Simulation summary

formula, system, functional, result
aqueous [Zr(C4H5NO4)(OH)2(H2O)2] complex, "distorted pentagonal bipyramidal, singlet, ligand bound by 1 amine N and 2 carboxyl O; ligand, in any protonation state: L-aspartate", ωB97M-V/SMD//B3LYP-D4 with no outer waters, intrinsic atomic orbital charge on Zr 1.70 e; intrinsic atomic orbital charge on the L-aspartate ligand -1.14 e; mean intrinsic atomic orbital charge per hydroxide ligand -0.47 e; mean intrinsic atomic orbital charge per water ligand 0.18 e; intrinsic atomic orbital charge on the most positive H 0.438 e
aqueous [Zr(C4H3O6)(OH)2(H2O)2]⁻, "distorted pentagonal bipyramidal, singlet, ligand bound by 1 alcohol O, 1 alcohol OH and 1 carboxyl O, protonated at coordinated alcohol O; ligand, in any protonation state: L-tartrate", ωB97M-V/SMD//B3LYP-D4 with no outer waters, intrinsic atomic orbital charge on Zr 1.71 e; intrinsic atomic orbital charge on the L-tartrate ligand -2.02 e; mean intrinsic atomic orbital charge per water ligand 0.14 e; mean intrinsic atomic orbital charge per hydroxide ligand -0.48 e; intrinsic atomic orbital charge on the most positive H 0.438 e